Simulation summary

Y2Co2Cu (space group C2/c) / DFT-r2SCAN / formation energy from the elements -0.06 eV per atom
Mg2Pd2Ga (space group C2/c) / DFT-r2SCAN / density of electronic states at ε_F 0.31 per eV per atom
Pr2CBr (space group P63/mmc) / DFT-r2SCAN / formation energy from the elements -1.08 eV per atom
TaAgAl2 (space group P4/mmm) / DFT-r2SCAN / interband imaginary permittivity ε″ at 0.5 eV 67 / interband imaginary permittivity ε″ at 0.75 eV 47 / interband imaginary permittivity ε″ at 1 eV 38 / interband imaginary permittivity ε″ at 1.25 eV 32 / interband imaginary permittivity ε″ at 1.5 eV 28 / interband imaginary permittivity ε″ at 2 eV 18